First-principles data

Task: estimate the r2SCAN meta-GGA result for a Ga atom (bonded to 5 O; 3.65 Å from the defect) at an O vacancy (charge 0; the missing O was bonded to 3 Ga and 1 Zn; nearest metals Ga at 1.6 Å, Ga at 1.8 Å, Ga at 2.1 Å, Zn at 2.7 Å and Ga at 3.5 Å) in amorphous gallium-zinc oxide (5:1 Ga:Zn) (remark: not checked against measurements; a learned potential made the glass; with the core hole its sign may differ).
Answer: initial-state contribution to the Ga 1s binding energy shift from the average over Ga atoms in the defect-free film 0.10 eV and initial-state ΔBE(Ga 1s) vs. the same atom without the defect 0.02 eV

Q: What does r2SCAN meta-GGA give for a Ga atom (bonded to 4 O; 2.90 Å from the defect) at an O vacancy holding two H (charge 0; as two H on metals; the missing O was bonded to 1 In and 2 Ga; nearest metals Ga at 1.6 Å, Ga at 2.1 Å, In at 2.4 Å, Ga at 3.2 Å and Ga at 3.6 Å) in amorphous indium-gallium oxide (1:5 In:Ga) (remark: not checked against measurements; a learned potential made the glass; with the core hole its sign may differ)?
A: The initial-state contribution to the Ga 1s binding energy shift from the average over Ga atoms in the defect-free film is -0.19 eV and the initial-state ΔBE(Ga 1s) vs. the same atom without the defect is 0.02 eV.

Q: What does r2SCAN meta-GGA give for a Ga atom (bonded to 4 O; 3.86 Å from the defect) at interstitial H (charge -1; as a hydroxyl; nearest metals Zn at 2.3 Å, Ga at 2.4 Å, Ga at 2.5 Å, Zn at 2.6 Å and Ga at 3.3 Å) in amorphous Ga-Zn oxide (Ga:Zn = 2:1) (remark: not checked against measurements; a learned potential made the glass; it may ionize in a larger cell; metals trap two of the electrons; without the cell's charged background, about 0.2 eV higher per unit of positive charge; with the core hole its sign may differ)?
A: The initial-state contribution to the Ga 1s binding energy shift from the average over Ga atoms in the defect-free film is 0.36 eV and the initial-state ΔBE(Ga 1s) vs. the same atom without the defect is 0.12 eV.